Calculated properties

compound, space group, case, method, remark, result, measured
cadmium selenide, "R3m, #160", -3% strain applied along the [1-100] axis, DFT (PBEsol), -, calculated electronic band gap 0.4 eV, unstrained CdSe (P63mc): band gap 1.7 eV (bulk)
Ga2Al2N3P, "Cm, #8", -, r2SCAN meta-GGA, -, lowest Γ-point phonon frequency excluding acoustic modes (imaginary reported as negative) 137.8 cm^-1, -
GaAl3NAs3, "R3m, #160", -, vdW-DF-cx, -, N(E) within ~0.2 eV of E_F 0.070 states/eV per atom, -
Sn3SSe3Te2, "P3m1, #156", -, BEEF-vdW, -, heat of formation -0.2 eV per atom, -
HfZr3Ge4Sb4, "I4mm, #107", -, r²SCAN+SOC, -, average volume per atom 21 Å³/atom, -
RhPd, "P-6m2, #187", at the lattice parameters of PtPd, r2SCAN meta-GGA, "doubtful: the cells may be in different spin or electronic states, so their differences needn't come from the stated change", basal-plane resistivity scaling figure of merit (ρ_0λ) 6.082 10⁻¹⁶ Ω m²; ρ × λ parallel to the c axis 6.962 10⁻¹⁶ Ω m², -
BaCaLa2O5, "Immm, #71", -, DFT (PBEsol), -, heat of formation -3.1 eV per atom, -
Be2SiCN4, "I2_12_12_1, #24", -, DFT (PBEsol), -, bulk modulus B 261 GPa, -
half-Heusler TiPtGe, "F-43m, #216", at 3 GPa, MS2, -, average volume per atom 17 Å³/atom, -
delta-Al3Ni2, "P-3m1, #164", -1% strain applied along the [11-20] axis, MACE-MPA-0 (machine-learned potential), -, E_strain 0.912 meV atom⁻¹; stress along the uniaxial loading direction (positive for tension) -2.102 GPa, -
RaS2, C2/c, "+1.6% biaxial strain in the (001) plane, other dimensions held", HISS, -, calculated electronic band gap 3.5 eV, -
Pb3CdSeTe3, "Amm2, #38", -, BLYP, doubtful: it relaxed to a cell whose proportions differ from the given one's by over 8%, heat of formation -0.5 eV per atom, -
Ni3Au2Bi, "P-6m2, #187", -, DFT (PBEsol), -, elastic constant C33 198.8 GPa; elastic constant C44 29.50 GPa; Voigt-Reuss-Hill Poisson ratio ν_VRH 0.363; longitudinal sound speed in the polycrystalline material 3.839 km/s; isotropic aggregate V_S 1.781 km/s; Debye temperature derived from elastic moduli 234.6 K, -
YLaAl4, "F-43m, #216", -, DFT (PBEsol), -, mass density 4.447 g/cm³; average nearest-neighbor distance 2.970 angstrom; lattice parameter a 7.945 angstrom; average La-site bond length (16 nearest neighbors) 3.330 angstrom, -
Na2CoSnO4, "P2/m, #10", -, HISS, -, net magnetization 0.4 Bohr magnetons per atom, -
fcc copper, -, +1% strain applied along the [001] axis, DFT (PBEsol), -, electron-phonon resistivity at 300 K 2 μΩ cm, "unstrained Cu (fcc, Fm-3m): resistivity 1.7 μΩ cm (bulk)"